a (001)-oriented TiLaO3 surface (space group C2/m) (5.8 Å thick) was studied in AM05, where its E_vac − E_CBM equals 1.5 eV.
Within HSE06+D3, an atomically thin sheet of HfP2O6F2 (space group P-3m1) (2 layers thick) is found to have an E_vac − E_CBM of 2.5 eV.
A sheet of Bi3SbGa2Te9 (space group Cm) (2 layers) was studied in rVV10, where its E_vac − E_CBM equals 5.0 eV.
Within PBEsol, a (10-10)-oriented BeCs4P2 surface (space group R-3m) (8.6 Å thick) is found to have an E_vac − E_CBM of 1.2 eV.
a (100)-oriented WCuSr2O6 surface (space group I4/m) (8.0 Å thick) was studied in HSE06 (remark: doubtful), where its E_vac − E_CBM equals 5.5 eV.
The (10-11) surface of CaZn2Sb2 (space group P-3m1) (13.6 Å film) was studied in r2SCAN, where its E_vac − E_CBM equals 3.4 eV.
a (110)-oriented GaInSb2 surface (space group Pmn21) (8.7 Å thick) was studied in HLE17, where its E_vac − E_CBM equals 5.0 eV.
a (010)-oriented Sc2Te3 surface (space group Immm) (11.5 Å thick) was studied in BEEF-vdW, where its E_vac − E_CBM equals 4.7 eV.
a (010)-oriented WLa2N4 surface (space group Fddd) (5.3 Å thick) was studied in PBEsol, where its E_vac − E_CBM equals 3.2 eV.
A neutral selenium vacancy in a sheet of PdSeO3 (cell size N_atoms = 40) was studied in r2SCAN+rVV10 (remark: doubtful), where its E_vac − E_CBM equals 5.0 eV.
Within LDA, substitutional bismuth on the sulfur site (next to 1 Sb) in a sheet of SbS2 (1 in every 20 substituted) (remark: doubtful: the cells may differ in a second way, such as a distortion that only some of them made, so their differences needn't come from the stated change) is found to have an E_vac − E_CBM of 4.8 eV.
a (100)-oriented YHOSe surface (space group P21/m) (10.3 Å thick) was studied in r2SCAN+D3(BJ)-ATM, where its E_vac − E_CBM equals 2.8 eV.